Computed values

ωB97M-V//r2SCAN+rVV10 gives AlCl3 adsorbed on α-cristobalite SiO2(101) with 2.4 × 10¹⁴ OSiMe3 and 2.4 × 10¹⁴ OH per cm² (coverage 0.61 per nm², intact) (remark: not checked against measurements; distant slab atoms move, so it may depend on the cell's size; one of several forms of this termination; counts from the monomer, though the vapour can be largely dimers) an adsorption energy (negative if bound) of -1.68 eV.
rev-vdW-DF2 predicts that CH3OH on Ru(0001) with preadsorbed ethylbenzene (1.3 molecules/nm²) (1.59 nm² cell, PhEt: ethylbenzene) (remark: this method missed its lab check on clean surfaces) has an adsorption energy E_ads (negative = bound) of -0.62 eV.
ωB97M-V//r2SCAN+rVV10 gives SiH2I2 on 1 ML OH-capped 4H-SiC(0001) (one OH atop each top Si) (coverage 1.02 per nm², intact) (remark: not checked against measurements; an idealized termination) an adsorption energy (negative if bound) of -0.46 eV.
r2SCAN+rVV10 gives Co(CO)3(NO) adsorbed on Si0.5Ge0.5(100)-(2×1), with one H on each dimer atom (coverage 0.82 per nm², intact) (remark: not checked against measurements; one random arrangement of the alloy) an adsorption energy (negative if bound) of -0.34 eV.
RPBE//rev-vdW-DF2 gives Al(N(CH3)2)2Cl/RuAl(100) (Al-terminated) (remark: the same calculation in rev-vdW-DF2 missed its lab check) an adsorption energy E_ads (negative = bound) of -1.59 eV and an E_form (ref. Al(s), CH4(g), NH3(g), HCl(g), H2(g)) of 1.60 eV.
RPA+rSE@PBEsol//r2SCAN+rVV10 predicts that AlCl3 adsorbed on Si(100)-(2×1), with one H on each dimer atom (coverage 0.85 per nm², intact) (remark: not checked against measurements; counts from the monomer, though the vapour can be largely dimers) has an adsorption energy (negative if bound) of -0.77 eV.
optB88-vdW//rev-vdW-DF2 gives Al(Me-amd)(CH3)2 adsorbed on Al-terminated θ-CuAl2(001) (Me-amd: N,N'-dimethylacetamidinate) (remark: the same calculation in rev-vdW-DF2 missed its lab check; some starts fell apart, so it may be short-lived) an adsorption energy E_ads (negative = bound) of -1.91 eV and a formation energy w.r.t. Al(s) + CH4(g) + NH3(g) + H2(g) of 2.38 eV.
rev-vdW-DF2//r2SCAN+rVV10 gives Hf(NMe2)4 adsorbed on hydroxylated monoclinic HfO2(-111), with 2.3 terminal OH, 2.3 bridging OH and 2.3 H2O per nm² (coverage 0.76 per nm², intact) (remark: not checked against measurements; at best metastable, as a reacted form is lower in r2SCAN+rVV10; a bond of the surface opens) an adsorption energy (negative if bound) of -1.21 eV.
RPBE-D3//r2SCAN+rVV10 predicts that SiH2(NHtBu)2 adsorbed on hydroxylated hexagonal La2O3(0001), with 10.0 OH per nm² (coverage 0.83 per nm², intact) (remark: not checked against measurements; one of several forms of this termination; the surface is metastable, as it has a lower form; a bond of the surface opens) has an adsorption energy (negative if bound) of -1.01 eV.
r2SCAN+rVV10 predicts that SiCl4 on GaN(0001) where there are three Cl to every four outermost Ga atoms (coverage 0.95 per nm², intact) (remark: not checked against measurements; the slab has an unscreened polarization field; a bond of the surface opens) has an adsorption energy (negative if bound) of -0.35 eV.
RPA+rSE@PBEsol//r2SCAN+rVV10 gives HfCl4 adsorbed on fluorinated rutile TiO2(110) with 5.2 terminal and 5.2 bridging F per nm² (coverage 0.87 per nm², intact) (remark: not checked against measurements; depends on the slab's thickness; the surface is metastable, as it has a lower form) an adsorption energy (negative if bound) of -0.88 eV.
vdW-DF2 predicts that trisilylamine adsorbed on bare NiAl(110) (coverage 1.08 per nm², intact) (remark: the same calculation in r2SCAN+rVV10 missed its lab check; at best metastable, as a reacted form is lower in r2SCAN+rVV10) has an adsorption energy (negative if bound) of -0.43 eV.